Simulation summary

When YCoNi3Sn6 in Cm is calculated with r2SCAN, the average distance d_avg from Co to the 8 nearest atoms is 2.624 Å and the average distance d_avg from Ni to the 8 nearest atoms is 2.639 Å.

When a Ni_Pb center in clausthalite (lead selenide) (1 in 16) is calculated with LDA, the total magnetic moment per cell is 2 μB and the largest atomic spin magnetic moment is 1.174 μB.